DFT results

According to HSE06@PBE, a sheet of InGaS2 has a calculated lowest direct bandgap of 2.845 eV.